Simulation summary

[rev-vdW-DF2] C adatom on Ru(0001) precovered with 3.9 CO per nm², slab area 1.02 × 10⁻¹⁴ cm² per cell (remark: this method missed its lab check on clean surfaces): reaction energy of formation from gaseous CH4 and gaseous H2 = 1.24 eV, shift in adsorption energy vs. the clean surface (positive if weaker) = 0.14 eV
[optB88-vdW//rev-vdW-DF2] BH2 on (CH3)3CN-precovered Mo(110) (2.9 (CH3)3CN/nm²), slab area 1.75 × 10⁻¹⁴ cm² per cell (remark: the same calculation in rev-vdW-DF2 missed its lab check on clean surfaces): reaction energy of formation from gaseous BH3 and gaseous H2 = -2.20 eV